DFT results

We ran TASK on r2SCAN geometries on ZnSe (F-43m) with Al on 3.12% of the Zn sites (6.9×10²⁰ cm⁻³) (periodic array of neutral dopants, at the undoped r2SCAN lattice, no spin-orbit coupling) (remark: the same calculation in HSE06 missed its lab check; the sampled k-points may miss some valleys) and found that its EF − E_VBM is 3.831 eV, its upward shift of the absorption onset energy is 1.139 eV, its conduction-electron optical mass m_opt is 0.414 m_e and its ωp (unscreened) is 1.51 eV.
When α-Ga2O3:Ge (R-3c) with 1.56% of Ga replaced by Ge (6.5 × 10^20 cm^-3) (neutral dopants on a regular lattice, r2SCAN cell of the dopant-free crystal, SOC off) is calculated with LAK on r2SCAN geometries (remark: the same calculation in HSE06 missed its lab check), the EF − E_VBM is 4.640 eV, the conduction-electron optical mass m_opt is 0.377 m_e and the ωp (unscreened) is 1.54 eV.
When InSb:Sn (F-43m, N_Sn = 4.5×10²⁰ cm⁻³, 3.12% of In sites) (neutral dopants in a periodic supercell, lattice constants fixed at the undoped r2SCAN+rVV10 values, without SOC) is calculated with TASK on r2SCAN geometries (remark: the same calculation in HSE06 missed its lab check; the Fermi level is uncertain; the sampled k-points may miss some valleys), the EF − E_VBM is 1.335 eV and the upward shift of the absorption onset energy is 1.027 eV.
When ZnTe (F-43m) with I on 6.25% of the Te sites (1.1×10²¹ cm⁻³) (periodic array of neutral dopants, at the undoped r2SCAN+rVV10 lattice, no spin-orbit coupling) is calculated with LAK on r2SCAN geometries (remark: the same calculation in HSE06 missed its lab check; the sampled k-points may miss some valleys), the EF − E_VBM is 2.722 eV, the upward shift of the absorption onset energy is 0.652 eV, the conduction-electron optical mass m_opt is 0.300 m_e and the ωp (unscreened) is 2.26 eV.
When InN (P63mc) with C on 1.39% of the In sites (4.5×10²⁰ cm⁻³) (periodic array of neutral dopants, at the undoped r2SCAN lattice, site symmetry m, no spin-orbit coupling) is calculated with LAK on r2SCAN geometries (remark: the same calculation in HSE06 missed its lab check), the EF − E_VBM is 1.481 eV, the upward shift of the absorption onset energy is 1.238 eV, the conduction-electron optical mass m_opt is 0.336 m_e and the ωp (unscreened) is 1.35 eV.
When ZnO (P63mc) with V on 2.78% of the Zn sites (1.2×10²¹ cm⁻³) (periodic array of neutral dopants, at the undoped r2SCAN lattice, no spin-orbit coupling) is calculated with LAK on r2SCAN geometries (remark: the same calculation in HSE06 missed its lab check), the EF − E_VBM is 2.648 eV, the upward shift of the absorption onset energy is 1.318 eV, the conduction-electron optical mass m_opt is 0.480 m_e and the ωp (unscreened) is 1.84 eV.
When MgZnO2(Pmc21):Si_Zn 6.25%, 1.3×10²¹ cm⁻³ (non-SOC calculation, ordered alloy host at its undoped r2SCAN lattice constants, periodic neutral impurity array) is calculated with TASK on r2SCAN geometries (remark: the same calculation in HSE06 missed its lab check), the EF − E_VBM is 5.015 eV, the upward shift of the absorption onset energy is 1.260 eV, the conduction-electron optical mass m_opt is 0.605 m_e and the ωp (unscreened) is 2.46 eV.
We ran TASK on r2SCAN geometries on ZnSe (F-43m) with I on 6.25% of the Se sites (1.4×10²¹ cm⁻³) (periodic array of neutral dopants, at the undoped r2SCAN lattice, no spin-orbit coupling) (remark: the same calculation in HSE06 missed its lab check; the sampled k-points may miss some valleys) and found that its EF − E_VBM is 3.984 eV, its upward shift of the absorption onset energy is 1.309 eV, its conduction-electron optical mass m_opt is 0.422 m_e and its ωp (unscreened) is 2.12 eV.
We ran LAK on r2SCAN geometries on Zn2SnO4 (P4122) with Ta on 6.25% of the Sn sites (7.7×10²⁰ cm⁻³) (periodic array of neutral dopants, at the undoped r2SCAN lattice, no spin-orbit coupling) (remark: the same calculation in HSE06 missed its lab check) and found that its EF − E_VBM is 3.255 eV, its upward shift of the absorption onset energy is 0.985 eV, its conduction-electron optical mass m_opt is 0.407 m_e and its ωp (unscreened) is 1.62 eV.
We ran r2SCAN on BAs (F-43m) with 6.25% of the As atoms replaced by S (2.3×10²¹ cm⁻³) (neutral dopants on a regular lattice, r2SCAN cell of the dopant-free crystal, SOC off) (remark: the same calculation in HSE06 missed its lab check; the Fermi level is uncertain) and found that its EF − E_VBM is 1.783 eV.
When GaN (P63mc) with Ti on 2.78% of the Ga sites (1.2×10²¹ cm⁻³) (periodic array of neutral dopants, at the undoped r2SCAN lattice, site symmetry m, no spin-orbit coupling) is calculated with r2SCAN (remark: the same calculation in HSE06 missed its lab check; another form is close in energy, and other methods may prefer it; dopant states pin the Fermi level, so the carrier count is an estimate), the EF − E_VBM is 2.950 eV and the upward shift of the absorption onset energy is 0.680 eV.
We ran LAK on r2SCAN geometries on bulk ZnO (P63mc) in which bismuth occupies 6.25% of the zinc positions (impurity density 2.6×10²¹ cm⁻³) (neutral dopants on a regular lattice, r2SCAN cell of the dopant-free crystal, SOC off) (remark: the same calculation in HSE06 missed its lab check; the Fermi level is uncertain) and found that its EF − E_VBM is 3.041 eV and its upward shift of the absorption onset energy is 1.804 eV.
We ran r2SCAN on α-Ga2O3 (R-3c) doped with Nb on 6.25% of the Ga sites (2.6×10²¹ cm⁻³) (neutral dopants on a regular lattice, r2SCAN cell of the dopant-free crystal, SOC off) (remark: the same calculation in HSE06 missed its lab check; the band is ill-defined, so it's taken as rigid; dopant states pin the Fermi level, so the carrier count is an estimate) and found that its EF − E_VBM is 4.062 eV.
We ran r2SCAN on CdS:I (wurtzite, P6₃mc) with I replacing 1.39% of the S atoms (2.8×10²⁰ cm⁻³) (neutral dopants in a periodic supercell, lattice constants fixed at the undoped r2SCAN+rVV10 values, without SOC) (remark: the same calculation in HSE06 missed its lab check) and found that its EF − E_VBM is 2.334 eV, its upward shift of the absorption onset energy is 0.766 eV, its conduction-electron optical mass m_opt is 0.305 m_e and its ωp (unscreened) is 1.12 eV.
When ZnSe (F-43m) with 6.25% of the Se atoms replaced by Br (1.4×10²¹ cm⁻³) (neutral dopants on a regular lattice, r2SCAN cell of the dopant-free crystal, SOC off) is calculated with TASK on r2SCAN geometries (remark: the same calculation in HSE06 missed its lab check; the sampled k-points may miss some valleys), the EF − E_VBM is 3.990 eV, the upward shift of the absorption onset energy is 1.315 eV, the conduction-electron optical mass m_opt is 0.435 m_e and the ωp (unscreened) is 2.09 eV.
When the R3m phase of InGaZnO4 with bromine impurities occupying 1.56% of the oxygen lattice sites (7.7×10²⁰ per cm³) (Ga, Zn in separate layers, ordered array of neutral dopants, site adjacent to 1 Ga and 3 Zn atoms, undoped-host r2SCAN cell, SOC off) is calculated with TASK on r2SCAN geometries (remark: the same calculation in HSE06 missed its lab check), the EF − E_VBM is 3.646 eV, the upward shift of the absorption onset energy is 0.978 eV, the conduction-electron optical mass m_opt is 0.392 m_e and the ωp (unscreened) is 1.64 eV.